tetragonal beryllium telluride (P4₂/mnm, #136), I_Te defect, substituted fraction x = 1/16; r²SCAN; unit cell dimension a: 6.900 Å; unit-cell parameter c: 4.014 Å; average distance from the impurity site to the 4 nearest atoms: 2.651 Å; ΔV/V (per-atom volumes): 0.541 %
Sc4Ga2O, (100) film, about 8 Å thick (on the ordered crystal's own axes), with Lu for the outermost Sc; optB88-vdW; electron work function: 2.80 eV
hexagonal PtTi₆Ge₂ (P6̄2m, #189), V_Ge× defect, 27-atom supercell, referenced to the pure elements; PET-OMat-S (machine-learned potential); formation energy E_f: 3.50 eV
monoclinic Al₃Pd₇ (C2/m, #12), (110) face, 7.7 Å thick; r²SCAN; surface energy γ: 1.75 J m⁻²
tetragonal Al₂GaZr (P4/mmm, #123), Zrᵢ× defect, 32-atom supercell, referenced to the pure elements; r²SCAN (remark: doubtful); formation energy E_f: 2.29 eV
triclinic Ag₃CsBr₆ (P1, #1); r²SCAN; unit cell dimension a: 7.258 Å; unit-cell parameter b: 7.334 Å; unit-cell parameter c: 7.713 Å
trigonal SrNa₂O₂ (P3̄m1, #164), (112̄0) face, 5.6 Å thick; HISS+SOC (remark: doubtful: it includes the strain energy of another functional's geometry); surface energy γ: 1.00 J m⁻²
cubic VRbN₂ (Fd3̄m, #227); HSE06; calculated largest spacing between adjacent energy levels near the Fermi level: 1.283 eV; calculated electronic gap between occupied and empty levels: 1.283 eV
MgHf3Pd12 (P4/mmm), neutral Mg-on-Hf antisite (site 2 of 2), 32-atom cell; OFR2; D(E) averaged from about 0.4 eV below to about 0.4 eV above EF: 0.548 states/eV per atom
HfTiInAl (I4/mmm); HSE06; D(E) averaged from about 0.4 eV below to about 0.4 eV above EF: 0.505 states/eV per atom; GH: 71.28 GPa; E_Hill: 176.0 GPa; highest Gamma-point phonon wavenumber of the calculated cell: 328.4 cm^-1; E_mix (ref. Ti₂InAl and Hf₂InAl, both P4/mmm): 1.177 meV atom⁻¹; Voigt-Reuss-Hill Poisson ratio ν_VRH: 0.234
TaW5 (C2/m); PBEsol; D(E) averaged from about 0.2 eV below to about 0.2 eV above EF: 0.380 states/eV per atom
SrAl2 (P6/mmm); PBEsol; unit cell dimension a: 4.624 Å; unit-cell parameter c: 4.143 Å; crystal density: 3.065 g cm⁻³; mean nearest-neighbor separation: 2.906 Å; shortest nearest-neighbor distance: 2.669 Å [observed: SrAl2 (orthorhombic, Imma): density = 3.12 g/cm³]